First-principles data

formula, space group, case, functional, remark, net magnetic moment μ [μB per atom], measured
spinel HgCr2S4, -, -, PBEsol, -, 0.86, "saturation moment per atom 0.78 μB (spinel, in a saturating field, metamagnetic, spiral order in zero field)"
Sr2ZrRuO6, I4/m, +1% biaxial strain in the (001) plane, PBEsol, -, 0.20, -
CuCrNI, R3m, -, LDA, not the ground state, 0.79, -
rhombohedral TiAlO3, No. 161, uniaxial strain ε = +1% along [1-100], PBEsol, -, 0.20, -